Computed values

Task: estimate the PBEsol result for the band of the symmetric C-H stretch of CH3 bonded to C (4 modes per cell) at the reacting site after the step O-SiMe3* + [AlMe2(OiPr)]2 → O-Al2Me3(OiPr)2* + SiMe4 (earlier: SiMe3(NMe2) binds at O-H and loses NMe2 as HNMe2) on α-cristobalite SiO2(101) with a single-silanol density of 4.9 nm⁻² (1.6 nm² cell) (remark: not checked against measurements; the product may have lower forms).
Answer: integrated IR absorption intensity per cell, polarised along the surface normal 9.1 km/mol